compound; symmetry; functional; zero-frequency electronic refractive index (directional average); ne − no
Br1 La1 O2 Pb1; I4mm; DFT (PBEsol); 2.277; -0.091